Computed values

Within WC, a neutral Al vacancy defect in a sheet of aluminium antimonide (supercell size: 36 atoms) (remark: doubtful) is found to have a WF of 4.04 eV.
Within MACE-MPA-0 (machine-learned potential), CeTiS2 [R-3m] is found to have a bulk modulus B_0 of 81 GPa.
MoSiC2 [R3m] was studied in PBE, where its length of lattice vector a equals 3.113 angstrom and its lattice parameter c equals 16.77 angstrom.
Y-site Sr (site 2 of 2) in Y2Sc3GaN6 [P3m1] (1 of 8 replaced) was studied in PET-OMat-S+D3(BJ) (machine-learned potential), where its ΔE_sub equals 3.64 eV.
Nb3BC [Pmc21] was studied in optB88-vdW, where its DOS near E_F (about ±0.4 eV) equals 0.358 states/eV per atom.
Within PBE, Sc5AlN6 (100) [C2/m] (19.9 Å thick layer) is found to have an EA of 3.33 eV.
A neutral Ca vacancy defect in CaMg4O5 [R-3m] (supercell size: 40 atoms) was studied in PBE0, where its calculated gap between the highest occupied and lowest unoccupied levels equals 0.000 eV, its total spin moment m_s of the cell equals 1.998 μB and its maximum spin magnetic moment on a single atom equals 0.281 μB.
Within WC, the (11-20) surface of Hg2SeTe [P3m1] (4.6 Å film) is found to have a VBM depth below vacuum of 5.35 eV.
Within LDA, m-zirconium oxide is found to have a min. internuclear distance of 2.041 angstrom.
Within MACE-MPA-0 (machine-learned potential), RbK3Hg2O4 [Amm2] is found to have a polycrystalline shear modulus in the Voigt-Reuss-Hill approximation of 15.00 GPa, an E_VRH of 38.65 GPa, a highest Γ-point phonon frequency of the simulation cell of 620.3 cm-1, a mixing enthalpy with respect to I4/mmm K2HgO2 and I4/mmm Rb2HgO2 of 5.558 meV/atom, a Poisson's ratio (Voigt–Reuss–Hill average) of 0.288 and a speed of sound (longitudinal, polycrystalline) of 3.272 km/s.
Within MACE-MPA-0 (machine-learned potential), Ti2SiGe [Pmmm] is found to have a bulk modulus B_0 of 114 GPa.
Within optB88-vdW, Mg-site Ga in MgCdHgTe3 [P3m1] (1 of 4 replaced) (remark: doubtful: the moment doesn't fit the electron count, so bands are partly filled on this k-mesh) is found to have a total spin moment m_s of the cell of 0.643 μB and a maximum spin magnetic moment on a single atom of 0.137 μB.
SnGeO4 [Pmn21] was studied in PBE, where its average volume per atom equals 11.1 Å³/atom.
A substitutional I impurity in trigonal tellurium (1 of 27 replaced) was studied in PBE+D3(BJ) (remark: doubtful), where its ΔE_sub equals -0.12 eV.
A sheet of β-GaS [P63/mmc] (1 layer) was studied in r²SCAN+D3(BJ), where its cleaving energy equals 0.26 J/m^2.
CdZrN2 (10-10) [R-3m] (3.8 Å thick layer) was studied in PBEsol, where its specific surface energy equals 1.46 J/m^2.
A neutral Si antisite on the Fe site in ε-iron monosilicide (supercell size: 32 atoms) was studied in PBE, where its total spin moment m_s of the cell equals 2 μB and its maximum spin magnetic moment on a single atom equals 0.426 μB.
PtNiSi2 (010) [Pmc21] (5.9 Å thick layer) was studied in PBE, where its specific surface energy equals 1.93 J/m^2.
In2GaP2As [Imm2] was studied in PBEsol, where its length of lattice vector a equals 4.089 angstrom, its unit-cell edge length b equals 4.107 angstrom, its lattice parameter c equals 17.46 angstrom, its calculated density equals 4.940 g cm⁻³, its mean nearest-neighbor separation equals 2.481 angstrom and its min. internuclear distance equals 2.409 angstrom.
Within PW91, Ni3GeSi2 (001) [Pmmn] (14.3 Å thick layer) (remark: doubtful: it includes the strain energy of another functional's geometry) is found to have a specific surface energy of 1.22 J/m^2.
As substituting for Ge (site 4 of 4) in Ge4Si [C2/m] (1 in 24) was studied in rSCAN (remark: doubtful: it includes the strain energy of another functional's geometry), where its ΔE_sub equals 0.66 eV.
Ag-site Al in Pt2AgZn [P4/mmm] (1 of 8 replaced) was studied in PET-MAD-S 1.6 (machine-learned potential), where its ΔE_sub equals -2.19 eV.
Within r²SCAN, B2Si13Sn15 [Cm] (closely spaced impurity pair) is found to have a length of lattice vector a of 7.263 angstrom, a unit-cell edge length b of 12.58 angstrom, a lattice parameter c of 17.12 angstrom and a minimum distance between the two boron atoms of 3.967 angstrom.
Within MACE-MPA-0 (machine-learned potential), Mg2CdAs2 [P-4m2] is found to have a c44 of 23.15 GPa.